Simulation summary

compound & space group & case & functional & remark & result \\
\hline
Bi$_{2}$ITe & R$\bar{3}$m & (0001) in-plane biaxial strain of -2.4% & r2SCAN+D3(BJ) & - & mean atomic volume 37.6 A^3/atom \\
ZrPt$_{2}$Cu intermetallic & I4/mmm & - & DFT-LDA & doubtful: it includes the strain energy of another functional's geometry & E$_{f}$ -0.83 eV/atom \\
FHSr & P4/nmm & - & HSE06+BSE & - & E$_{b}$ (lowest direct exciton) 0.986 eV; n(589 nm) with excitonic effects 1.800 \\
RuNi4Si5 & Cmmm & - & DFT (PBEsol) & - & mean atomic volume 11.3 A^3/atom \\